First-principles data

* Rb2CN2 (C2/m): r2SCAN meta-GGA net moment 0.0 μB/atom
* CrWO4 (C2/m): r2SCAN+U density 7.90 g/cm³, energy above competing phases 13 meV/atom
* FeAsO4 (I41md): HSE06 hybrid DFT computed least direct gap 2.50 eV
* HgIBr (P212121): r2SCAN+rVV10 energy of formation -0.4 eV/atom
* RbGeICl2 (Cm): r2SCAN meta-GGA energy of formation -1.3 eV/atom
* Cs2BaGe4 (R3m): r2SCAN meta-GGA density 4.54 g/cm³, energy above competing phases 60 meV/atom, cohesive energy 3.09 eV/atom
* GeF2 (Fm-3m): DFT (PBE) density 4.32 g/cm³, energy above competing phases 192 meV/atom, cohesive energy 3.92 eV/atom; vs experimental value: GeF2 (P212121): cohesive energy = 4.19 eV per atom (heats of formation); GeF2 (orthorhombic, P212121): density = 3.64 g/cm³ (298 K)
* Li2AgAsSe4 (I-4): r2SCAN meta-GGA density 4.28 g/cm³, energy above competing phases 31 meV/atom, cohesive energy 2.96 eV/atom